Computed values

Task: estimate the r2SCAN meta-GGA result for BrCl2H3I3K3 (space group No. 1) (remark: doubtful).
Answer: direction-averaged hole mass mh (harmonic mean) 1.487 m_0

Task: estimate the TASK result for VPtO4 (space group I41md) (remark: not the ground state; doubtful).
Answer: direction-averaged hole mass mh (harmonic mean) 1.167 m_0

Task: estimate the DFT (PBEsol) result for AuBaCaP (space group No. 216).
Answer: direction-averaged hole mass mh (harmonic mean) 0.244 m_0, G_Hill 18.22 GPa, aggregate Young's modulus Y (VRH) 48.76 GPa, C11 100.6 GPa and C12 25.10 GPa

Task: estimate the SOGGA11 result for Al6AsP5 (space group No. 115).
Answer: direction-averaged hole mass mh (harmonic mean) 0.333 m_0, G_Hill 39.41 GPa, aggregate Young's modulus Y (VRH) 102.7 GPa, C11 148.3 GPa and C12 42.60 GPa

Q: What does mTASK give for Ba4BrIP2 (space group No. 10) (remark: doubtful)?
A: The direction-averaged hole mass mh (harmonic mean) is 2.438 m_0.

Q: What does DFT (PBEsol) give for CuK4RbSb2 (space group No. 166)?
A: The direction-averaged hole mass mh (harmonic mean) is 0.846 m_0, the G_Hill is 5.28 GPa, the aggregate Young's modulus Y (VRH) is 14.35 GPa, the C11 is 32.73 GPa and the C12 is 12.48 GPa.

Task: estimate the r2SCAN meta-GGA result for Sr4N2HI (space group R-3m) (remark: doubtful).
Answer: direction-averaged hole mass mh (harmonic mean) 3.868 m_0

Task: estimate the DFT (PBEsol) result for BeCu2S3SeSi (space group No. 8).
Answer: direction-averaged hole mass mh (harmonic mean) 0.484 m_0, G_Hill 40.91 GPa, aggregate Young's modulus Y (VRH) 106.8 GPa, Voigt-Reuss-Hill Poisson ratio ν_VRH 0.306 and longitudinal sound velocity vl (polycrystalline) 5.939 km/s

Q: What does mBJ give for CsMg4As3 (space group P4/mmm)?
A: The direction-averaged hole mass mh (harmonic mean) is 1.242 m_0.

Q: What does HSE06 hybrid DFT give for Cl3Fr2I2Na3 (space group No. 8) (remark: doubtful)?
A: The direction-averaged hole mass mh (harmonic mean) is 1.656 m_0.

Q: What does r²SCAN-L give for Cd4Mg2Se5Te (space group No. 8)?
A: The direction-averaged hole mass mh (harmonic mean) is 0.413 m_0.

Task: estimate the DFT (PBEsol) result for Ag3RbSe2 (space group No. 164).
Answer: direction-averaged hole mass mh (harmonic mean) 0.499 m_0, G_Hill 8.24 GPa, aggregate Young's modulus Y (VRH) 20.53 GPa, C11 37.20 GPa and C12 13.64 GPa

Task: estimate the DFT (PBEsol) result for MgZn2Sn3O6 (space group Fmm2) (remark: doubtful).
Answer: direction-averaged hole mass mh (harmonic mean) 0.769 m_0

Q: What does DFT (PBEsol) give for lutetium niobate (space group No. 14) (remark: doubtful)?
A: The direction-averaged hole mass mh (harmonic mean) is 0.888 m_0.

Q: What does MGGAC give for Cd2HgSTe2 (space group No. 119)?
A: The direction-averaged hole mass mh (harmonic mean) is 0.265 m_0.

Q: What does r2SCAN meta-GGA give for Cd7Te8Zn (space group No. 156)?
A: The direction-averaged hole mass mh (harmonic mean) is 0.258 m_0.